According to PBE0-D3(BJ), gaseous ZrCl4 has a d_Zr-Cl (central atom-ligand bond) of 2.316 Å, an IAO charge on the central Zr of 1.26 e and a q_Bader(Zr), central atom of 2.37 e. According to ωB97X-D3(BJ), the pre-reactive complex for gas-phase ligand exchange between ZrCl4 and Al(CH3)3 to form Zr(CH3)Cl3 and Al(CH3)2Cl (singlet spin state) has a zirconium–chlorine distance for the bond that the reaction cleaves of 2.61 Å, a Mayer bond order (MBO) of the Zr–Cl bond cleaved during the reaction of 0.52, an aluminum–carbon distance for the bond that the reaction cleaves of 2.01 Å, a Mayer bond order (MBO) of the Al–C bond cleaved during the reaction of 0.79, a Zr-C bond distance (bond that forms during the reaction) of 2.59 Å and a MBO(Zr–C) for the bond formed during the reaction of 0.39. At the ωB97X-D3(BJ) level, gaseous ZrCl3(NH2) (name: amidotrichlorozirconium) shows a central atom–ligand distance d(Zr–Cl) of 2.333 Å, an interatomic distance d(Zr-N) of 1.992 Å, a narrowest Cl–Zr–Cl angle of 109 °, a θ_max(Cl–Zr–Cl) of 114 °, a min ∠Cl-Zr-N of 107 ° and a widest Cl–Zr–N angle of 109 °.